When cubic CuBC4N4 [P-43m, cubic] (-4.5% uniaxial strain along [001]) is calculated with optB88-vdW, the computed minimum direct energy gap is 3.406 eV.
When trigonal LiLaTe2 [P3m1, trigonal] is calculated with GGA-PBEsol, the computed minimum direct energy gap is 1.919 eV.
We ran HSE06 hybrid DFT on tetragonal LaHfTaO6 [P4_2nm, tetragonal] and found that its computed minimum direct energy gap is 4.926 eV.
When cadmoselite (CdSe) (+2% uniaxial strain along [1-100]) is calculated with evGW@r2SCAN, the computed minimum direct energy gap is 1.596 eV. When unstrained CdSe (hexagonal, P63mc) is measured, the band gap is 1.74 eV.